Calculated properties

Formula, Symmetry, System, Theory, Remark, Result
CaSe2Y, P4/mmm, -, DFT (r2SCAN), -, DOS near E_F (about ±0.4 eV) 0.307 states/eV per atom
In3MgPd3, R-3m, "neutral antisite Mg on the In sublattice (Mg_In), 28-atom simulation cell", MGGAC, -, DOS near E_F (about ±0.4 eV) 0.375 states/eV per atom
Al2CuTi3, P2/m, "Co substitutional on Cu (Co_Cu), site fraction 1/4", hybrid DFT (HSE06), -, DOS near E_F (about ±0.4 eV) 0.620 states/eV per atom
δ-Al3Ni2, -, "Zr substitutional on Al (Zr_Al) (6-fold site), site fraction 1/18", HISS, -, DOS near E_F (about ±0.4 eV) 0.232 states/eV per atom
Sr5Zn6, Cmmm, "neutral Zn vacancy defect (Vac_Zn) (site 1 of 3), 33-atom simulation cell", DFT (PBEsol), -, DOS near E_F (about ±0.4 eV) 0.835 states/eV per atom
Au3Mg5, I4/mcm, "Zn substitutional on Au (Zn_Au) (next to 10 Mg), 16.7% Zn-doped", r2SCAN+SOC, doubtful, DOS near E_F (about ±0.4 eV) 0.232 states/eV per atom
L21 Co2GaMn, -, "Cr substitutional on Mn (Cr_Mn), site fraction 1/8", DFT (r2SCAN), -, DOS near E_F (about ±0.4 eV) 0.735 states/eV per atom; spin polarisation near the Fermi level 23.83 %; net magnetic moment of the simulation cell (spin only) 33.23 Bohr magnetons; maximum site-projected spin moment 2.883 Bohr magnetons
NiO6RuSr, P312, "Mn substitutional on Ru (Mn_Ru), 25% Mn-doped", BLYP, -, DOS near E_F (about ±0.4 eV) 0.457 states/eV per atom; spin polarisation near the Fermi level 43.65 %; net magnetic moment of the simulation cell (spin only) 6.974 Bohr magnetons; maximum site-projected spin moment 1.707 Bohr magnetons
AlMo4S8, F-43m, "Ti substitutional on Mo (Ti_Mo), site fraction 1/8", AM05, -, DOS near E_F (about ±0.4 eV) 0.451 states/eV per atom; net magnetic moment of the simulation cell (spin only) 0.001 Bohr magnetons; maximum site-projected spin moment 0.000 Bohr magnetons
1T-ZrTe2, P-3m1, "Ga substituting for Zr, 25% Ga", DFT-LDA, -, DOS near E_F (about ±0.4 eV) 0.452 states/eV per atom
In4NiPd, Fmmm, "Zn substitutional on In (Zn_In), site fraction 1/16", MS-B86bl, -, DOS near E_F (about ±0.4 eV) 0.433 states/eV per atom
Al4InSr2Zn3, P-4m2, "neutral Al vacancy defect (Vac_Al) (site 3 of 3), 30-atom simulation cell", HSE12s, -, DOS near E_F (about ±0.4 eV) 0.332 states/eV per atom
Br2IV, Cmcm, "S substitutional on Br (S_Br), site fraction 1/16", rVV10, -, DOS near E_F (about ±0.4 eV) 0.601 states/eV per atom; spin polarisation near the Fermi level 91.94 %; net magnetic moment of the simulation cell (spin only) 15 Bohr magnetons; maximum site-projected spin moment 1.884 Bohr magnetons
Mo3NbS4Se4, P-6m2, "Sb substitutional on Mo (Sb_Mo) (next to 3 S and 3 Se), 8.33% Sb-doped", optB88-vdW, -, DOS near E_F (about ±0.4 eV) 0.308 states/eV per atom
Au2In2Sn, P-3m1, "Li substitutional on Au (Li_Au), site fraction 1/12", hybrid DFT (HSE06), -, DOS near E_F (about ±0.4 eV) 0.329 states/eV per atom
CsCu4Se3, P4/mmm, "neutral Se vacancy defect (Vac_Se) (8-fold site), 32-atom simulation cell", DFT (PBEsol), -, DOS near E_F (about ±0.4 eV) 0.585 states/eV per atom
HgMoNiIr, I4/mmm, -, hybrid DFT (HSE06), -, DOS near E_F (about ±0.4 eV) 0.438 states/eV per atom; Hill shear modulus 77.74 GPa; Hill-averaged Young's modulus 206.9 GPa; maximum phonon frequency at Γ (simulation cell) 235.9 1/cm; mixing energy relative to HgMoIr2 and HgMoNi2 in the P4/mmm structure -13.07 meV/atom; ν_VRH 0.331
Sr2CuO3, Immm, "La substituting for Sr, 1 in 10", OFR2, -, DOS near E_F (about ±0.4 eV) 0.174 states/eV per atom
Ga2Mn3Zn2, C2/m, "neutral Ga vacancy defect (Vac_Ga), 28-atom simulation cell", DFT (PBEsol), -, DOS near E_F (about ±0.4 eV) 0.786 states/eV per atom; spin polarisation near the Fermi level -25.08 %; net magnetic moment of the simulation cell (spin only) 33.63 Bohr magnetons; maximum site-projected spin moment 3.010 Bohr magnetons
cubic antiperovskite Ba3NSn, -, "Ga substitutional on Sn (Ga_Sn), site fraction 1/8", r2SCAN+SOC, -, DOS near E_F (about ±0.4 eV) 1.102 states/eV per atom
GaSn3Sr2Zn4, P-4m2, "Sb substitutional on Sn (Sb_Sn) (4-fold site), site fraction 1/12", r2SCAN+D3(BJ)-ATM, -, DOS near E_F (about ±0.4 eV) 0.228 states/eV per atom
MoNi2Si3, R3m, "Nb substitutional on Mo (Nb_Mo), site fraction 1/4", hybrid DFT (HSE06), -, DOS near E_F (about ±0.4 eV) 0.268 states/eV per atom
Ti5NbAl2C4, P-3m1, "Pb substituting for Al, 16.7% Pb", vdW-DF2, -, DOS near E_F (about ±0.4 eV) 0.369 states/eV per atom
Cu6PtZn, P-6m2, -, DFT (r2SCAN), -, DOS near E_F (about ±0.4 eV) 0.330 states/eV per atom
Nb2NiPt, P4/mmm, "Al substitutional on Ni (Al_Ni), site fraction 1/8", DFT (PBEsol), -, DOS near E_F (about ±0.4 eV) 0.706 states/eV per atom
In4Ni2Sc3, P-6, -, r2SCAN+rVV10+SOC, -, DOS near E_F (about ±0.4 eV) 0.379 states/eV per atom
Mo2Ta, P-3m1, "Re substitutional on Mo (Re_Mo) (next to 2 Mo and 6 Ta), site fraction 1/24", hybrid DFT (HSE06), -, DOS near E_F (about ±0.4 eV) 0.429 states/eV per atom
Ni2RhTa, Amm2, -, DFT (PBEsol), -, DOS near E_F (about ±0.4 eV) 0.485 states/eV per atom
Pt5S2Se6Te2, Cm, "neutral Pt vacancy defect (Vac_Pt) (next to 4 Se and 2 Te), 30-atom simulation cell", r2SCAN+D3(BJ), -, DOS near E_F (about ±0.4 eV) 0.296 states/eV per atom
Al2GaHf, F222, -, DFT-LDA, -, DOS near E_F (about ±0.4 eV) 0.326 states/eV per atom
CuPdRhTi, Pmmm, "neutral antisite Ti on the Cu sublattice (Ti_Cu), 32-atom simulation cell", r2SCAN+SOC, -, DOS near E_F (about ±0.4 eV) 0.547 states/eV per atom
AlCTi2, R-3m, "neutral antisite Ti on the Al sublattice (Ti_Al), 28-atom simulation cell", r2SCAN+D3(BJ)-ATM, -, DOS near E_F (about ±0.4 eV) 0.560 states/eV per atom